DFT results

AlN (space group P63mc, #186), ordered alloy formed by replacing 1 out of every 8 Al atoms with Be, wurtzite structure, neutral Al7BeN8 cell of symmetry P3m1, in tension along [0001], other stresses relaxed by PBEsol → tensile Cauchy stress σ at a strain of 1% 1.85 GPa, tensile Cauchy stress σ at a strain of 2.5% 4.85 GPa, tensile Cauchy stress σ at a strain of 5% 11.2 GPa, tensile Cauchy stress σ at a strain of 7.5% 19.3 GPa, tensile Cauchy stress σ at a strain of 10% 27.0 GPa, tensile Cauchy stress σ at a strain of 11.2% 30.1 GPa
Si (space group Fd-3m, #227), ordered alloy formed by replacing 1 out of every 16 Si atoms with Se, neutral Si15Se cell of symmetry F-43m, in tension along [111], other stresses relaxed by r2SCAN → tensile Cauchy stress σ at a strain of 1% 1.16 GPa, tensile Cauchy stress σ at a strain of 2.5% 2.97 GPa, tensile Cauchy stress σ at a strain of 3.1% 3.75 GPa, tensile Cauchy stress σ at a strain of 3.8% 4.56 GPa, tensile Cauchy stress σ at a strain of 4.1% 4.97 GPa